Crystal, Space group, Case, Theory, Remark, Hole mass (harmonic mean over directions) [m_e]
Ag2ScGaS4, I-42m, -, r²SCAN, doubtful, 1.180
Li2GeSe3, Cc, -, GGA-PBEsol, -, 0.530
H2LuO2S2Y, "Pm, monoclinic", -, HLE16, doubtful, 1.268
AgAlPbSe4, I-4, -, SCAN+rVV10, -, 0.273
MoN4Na2Si, "I-4, tetragonal", -, HSE, doubtful, 1.941
HgMg2S4Zn, "Cm, monoclinic", in the unit cell of Cd2HgZnS4, GGA-PBEsol, -, 0.352
cubic perovskite O3SnSr, -, -, HSE03, doubtful, 1.007
LiO2Y, "P6_3/mmc, hexagonal", -, GGA-PBEsol, -, 1.325
AgSSeY, "P2_1, monoclinic", -, optB88-vdW, -, 0.564
Mg4SSe4Zn, "P1, triclinic", -, r²SCAN, -, 0.551
Ba2SiO4, P21/m, -3.6% biaxial strain in the (100) plane, DFT-LDA, doubtful, 5.225
MgHg3Se2Te2, Cmm2, on the lattice of MgCd3Se2Te2, r²SCAN, doubtful: the gap is so narrow that the bands may be inverted, 0.113